Simulation summary

DFT (r2SCAN) predicts that Cl replacing Al at the coincidence heterointerface of NiAl(110) and the Si-terminated (111) face of 3C-SiC (substituting on the most compressed Al site, one solute atom per 1.16 nm², matched at 10:14 surface cells, rotated by 10.9°, SiC strained by 1.4% and -0.6%) (remark: not checked against measurements; an idealized interface, with no sites tried inside the SiC) has a segregation energy from substitutional solution in the NiAl bulk (negative when the solute is bound) of 0.08 eV. transition-state theory on HSE06-D3(BJ)//r2SCAN+rVV10 with a CCSD(T) cluster correction gives the etch step (*O)2SiF2 + CHF3(g) → (*O)SiF3 + *OCHF2 (CHF3 breaking the Si-O back bond; once the site has reacted with 1 HF) on amorphous SiO<sub>2</sub> surface with a coverage of 4.1 OH/nm² (at the Si that starts bonded to F at 1.57, F at 1.58, O at 1.60 and O at 1.61 Å, whose 1.61 Å bond breaks, 1.45 nm² cell) (remark: r2SCAN+rVV10 missed its lab check on barriers; one patch of a glass that a learned potential made; one site of one small amorphous model; the saddle may be that of another motion; the surface is metastable, as it has a lower form) a log10 of the reaction rate per free site in s⁻¹ from the gas phase at 1 Torr and 25 °C of -38.4, a log10 of the reaction rate per free site in s⁻¹ from the gas phase at 1 Torr and 250 °C of -21.4, a log10 of the reaction rate per free site in s⁻¹ from the gas phase at 1 Torr and 600 °C of -12.1, a log10 k (k in s⁻¹, reaction from the adsorbed state, 25 °C) of -32.8, a log10 k (k in s⁻¹, reaction from the adsorbed state, 250 °C) of -13.8 and a log10 k (k in s⁻¹, reaction from the adsorbed state, 600 °C) of -3.7. LAK + Landauer transport predicts that C at the asymmetric 35.4° grain boundary (1 -4 1)/(-11 -4 5) (Σ27) in bcc Mo (lowest arrangement found, 1.58 solute atoms per nm²) (remark: the same calculation in r2SCAN missed its lab check on pure metals' clean boundaries; the solute changed the boundary's structure) has a Δγ<sub>GB</sub> (specific resistance change from the clean GB) of 0.044 fΩ m², an AR of 1.04 fΩ m², a mean electron reflection probability for incidence from the (1 -4 1) grain of 55.4 %, a mean electron reflection probability for incidence from the (-11 -4 5) grain of 54.6 % and a ballistic Landauer conductance per unit area of 0.5288 ×10¹⁵ S/m². DFT (PBEsol) gives OsSi<sub>2</sub> (C2/m) (r2SCAN structure, axes b < c < a) (remark: it has a gap, or nearly one, in some functional, so may be no metal) an average carrier speed at the Fermi level of 3.16 ×10⁵ m/s. r2SCAN+rVV10 predicts that iridium cluster containing 3 atoms, supported on copper(100) (lowest heaped or upright form) has a smallest Ir-Ir separation within the cluster of 2.35 Å, a shortest distance to a surface Cu atom of 2.42 Å, a Q<sub>Bader</sub> of the cluster of -0.66 e, a Hirshfeld net spin population N↑ − N↓ of the cluster of 1.6 μB and an adhesion energy relative to the free cluster frozen in its supported geometry (positive = bound) of 8.07 eV. PBEsol ΔSCF on r2SCAN geometries gives an O atom (bonded to 1 Si at 1.65 Å and 2 Hf at 2.12 to 2.35 Å; bonded to the added Si; 4.4 Å into the amorphous HfO2 from the electrode's outer plane) at Si on Hf's site (3.4 Å into the amorphous HfO2 from the electrode's outer plane) in a stack of amorphous HfO2 and amorphous SiO2 between TiN(001) electrodes with 1.7 more O per nm² (remark: atoms' shifts narrowly missed their lab check; one small model of the interface; includes a wider rearrangement of the stack; the shift's zero is unsure by a few tenths of an eV) an O 1s binding energy minus its average over sites 3 to 5.5 Å from the metal in amorphous HfO<sub>2</sub> without the defect of 0.46 eV, an O 1s core-level shift in the initial-state approximation, referenced to the average over sites 3–5.5 Å from the metal in defect-free a-HfO<sub>2</sub> of 0.03 eV and a final-state component of the O 1s CLS vs. the mean line in defect-free a-HfO<sub>2</sub> at 3–5.5 Å from the metal of 0.43 eV. BEEF-vdW on rescaled rev-vdW-DF2 geometries gives H adsorbed on Pd(111) (1.7 H atoms/nm², most stable site) (remark: the same calculation in rev-vdW-DF2 missed its lab check on pure metals) a dissociative adsorption energy of gaseous H<sub>2</sub> per H atom (negative for exothermic adsorption) of -0.34 eV. a mean-field microkinetic model on r2SCAN+rVV10//rev-vdW-DF2 (worse than guessing on published processes) predicts that Rh-on-Rh(111) thermal ALD (precursor: Rh(acac)(CO)<sub>2</sub>, first co-reactant: O<sub>3</sub>, second co-reactant: H<sub>2</sub>) (doses: 10 Pa for 2 s then 100 Pa for 10 s then 100 Pa for 10 s, with 5 s purges, acac: acetylacetonate) (remark: this model missed its lab check; the model has no sink for the precursor's carbon, so any that stays limits growth; the slab's lower magnetic state isn't used) has a lower limit of the ALD temperature window (scanned from 50 to 400 °C) of 75 °C.